optB88-vdW//r2SCAN+rVV10 predicts that MoO2Cl2 adsorbed on a full inhibitor layer of 1-octanethiol (bound by OctSH → C8H17S* + ½ H2; 5.6 per nm²) on pristine (100) surface of TiN (simulation cell cross-section 1.78 nm²) (remark: not checked against measurements; its electronic state is in doubt) has a molecular adsorption energy (negative if bound) of -0.43 eV.
transition-state theory on optB88-vdW//r2SCAN+rVV10 predicts that bis(ethylcyclopentadienyl)ruthenium adsorbed on a full inhibitor layer of (dimethylamino)trimethylsilane (bound by SiMe3(NMe2) + H* → SiC3H9* + C2H7N; 2.3 per nm²) on hydroxylated rutile SnO2(110) (4.7 terminal and 4.7 bridging OH per nm²) (simulation cell cross-section 1.29 nm²) (remark: not checked against measurements; sensitive to the slab's thickness; with estimated vibrations) has a 150 °C rate constant for desorption as the intact molecule, as log10(k/s⁻¹) of 11.4 and a 250 °C rate constant for desorption as the intact molecule, as log10(k/s⁻¹) of 12.7.
transition-state theory on rev-vdW-DF2//r2SCAN+rVV10 predicts that trimethylaluminium adsorbed on a full inhibitor layer of aniline (bound by aniline → C6H6N* + ½ H2; 2.7 per nm²), less one molecule per cell, on clean tungsten (110) surface (1.48 nm² slab cell, gas phase at 10 Pa) (remark: not checked against measurements; with estimated vibrations) has a log10 θeq of the intact molecule at 250 °C, neglecting reactions of 0.0.
transition-state theory on optB88-vdW//r2SCAN+rVV10 predicts that the reaction O-H* + ZrCl4 → O-ZrCl3* + HCl at a full inhibitor layer of aniline (bound by aniline + OH* → C6H6N* + H2O; 4.2 per nm²) on amorphous HfO2 with 6.7 OH/nm² (1.19 nm² slab cell, gas phase at 10 Pa) (remark: not checked against measurements; one patch of a glass that a learned potential made; with estimated vibrations) has an Arrhenius activation energy Ea with the adsorbed state as initial state, T = 250 °C of 1.25 eV, a log10 of the surface reaction rate constant relative to the adsorbed state, k in s⁻¹, T = 250 °C of 1.1, a log10 of the back-reaction rate constant in s⁻¹ at 250 °C of 1.3 and a log10 of the reaction probability at 250 °C of -11.0.
transition-state theory on rev-vdW-DF2//r2SCAN+rVV10 predicts that the reaction [C4H9S]* + InCp → C5H5* + [C4H9S]In (InCp = (cyclopentadienyl)indium) at a full inhibitor layer of butanethiol (bound by BuSH → C4H9S* + ½ H2; 5.9 per nm²), less one molecule per cell, on clean molybdenum (110) surface (1.54 nm² slab cell, gas phase at 10 Pa) (remark: not checked against measurements; from a constrained structure, not a true saddle; with estimated vibrations) has a log₁₀ of the net reaction rate per surface site (s⁻¹) at 150 °C, side reactions ignored of -17.1, a log₁₀ of the net reaction rate per surface site (s⁻¹) at 250 °C, side reactions ignored of -12.7 and a log₁₀ of the net reaction rate per surface site (s⁻¹) at 350 °C, side reactions ignored of -9.7.
rev-vdW-DF2//r2SCAN+rVV10 gives the reaction Hf(NMe2)4 → Hf(NMe2)3* + NMe2* (Hf(NMe2)4 = tetrakis(dimethylamido)hafnium) at a full inhibitor layer of 1,2-ethanedithiol (bound by ethanedithiol → C2H5S2* + ½ H2; 3.2 per nm²), less one molecule per cell, on bare Ru(0001) (1.57 nm² cell) (remark: not checked against measurements; the inhibitors move aside, over an unknown barrier) an adsorbed-product state energy with respect to the isolated reactants of -0.19 eV.
r2SCAN+rVV10 predicts that the reaction Cl* + PH2(tBu) → PH(tBu)* + HCl (PH2(tBu) = (tert-butyl)phosphine) on Si0.5Ge0.5(100)-2×1 surface with one chlorine atom bonded to each end of every dimer (simulation cell cross-section 1.22 nm²) (remark: not checked against measurements; one random arrangement of the alloy) has an E(separated products) − E(separated reactants) of 0.13 eV.
r2SCAN+rVV10 predicts that HfCl4 adsorbed on a full inhibitor layer of 1-hexene (bound by BuCHCH2 → C6H11* + ½ H2; 2.7 per nm²), less one molecule per cell, on clean copper (111) surface (simulation cell cross-section 1.48 nm²) (remark: the inhibitors move aside, over an unknown barrier) has a shortest adsorbate–surface Hf–Cu distance (Hf of the adsorbate, Cu of the surface) of 2.76 angstrom, a height of the precursor's Hf relative to the undisturbed layer's topmost non-H atom of -2.7 angstrom and a net Bader charge of the adsorbed molecule of -0.35 e.
transition-state theory on r2SCAN+rVV10 predicts that the reaction Mo(C6H6)2 → C12H11Mo* + H* (by C-H scission) on OH-terminated wz-CoO(0001), 5.7 bridge-bonded OH per nm², a model for cobalt's native oxide (1.40 nm² slab cell, gas phase at 10 Pa) (remark: this method missed its lab check on sticking probabilities; a lower path may exist; a structure isn't fully relaxed; the product can fall back, so it assumes a further step that takes 1 s; with estimated vibrations) has a log₁₀ of the net reaction rate per surface site (s⁻¹) at 150 °C, side reactions ignored of -21.7, a log₁₀ of the net reaction rate per surface site (s⁻¹) at 250 °C, side reactions ignored of -20.0, a log₁₀ of the net reaction rate per surface site (s⁻¹) at 350 °C, side reactions ignored of -18.8 and a log₁₀ of the net reaction rate per surface site (s⁻¹) at 450 °C, side reactions ignored of -18.0.
rev-vdW-DF2//r2SCAN+rVV10 predicts that the reaction Si-H* + Hf(OtBu)4 → Si-Hf(OtBu)3* + tBuOH (Hf(OtBu)4 = tetrakis(tert-butoxo)hafnium) on 4H-SiC(0001):H (one Si–H bond per topmost Si) (simulation cell cross-section 1.56 nm²) (remark: r2SCAN+rVV10 missed its lab check on barriers; from a constrained structure, not a true saddle; on the hexagonally stacked one of this polytype's two terraces) has a surface reaction barrier starting from the adsorbed state of 2.19 eV and an energy of the transition state with respect to the separated reactants of 1.53 eV.
HSE06-D3(BJ)//r2SCAN+rVV10 predicts that the reaction [C6H5FN]* + MoCl5 → Cl* + [C6H5FN]MoCl4 at a full inhibitor layer of FC6H4NH2 (bound by FC6H4NH2 + OH* → C6H5NF* + H2O; 3.6 per nm²) on amorphous Al2O3 with 7.2 OH per nm² (1.11 nm² cell) (remark: not checked against measurements; from a constrained structure, not a true saddle; one patch of a glass that a learned potential made; the constraint may raise the top; the slab has a lower form) has an energy of the transition state with respect to the separated reactants of 0.47 eV.
r2SCAN+rVV10 predicts that the reaction Ru(acac)2(CO)2 → Ru(acac)2(CO)* + CO (Ru(acac)2(CO)2 = bis(acetylacetonato)dicarbonylruthenium) on hydroxylated monoclinic ZrO2(-111), with 4.5 bridging OH per nm² (1.33 nm² cell) has a qB(reacting O, TS) from Bader charge analysis of -1.26 e, a qB(reacting Ru, TS) from Bader charge analysis of 1.42 e and a qB(reacting C, TS) from Bader charge analysis of 1.19 e.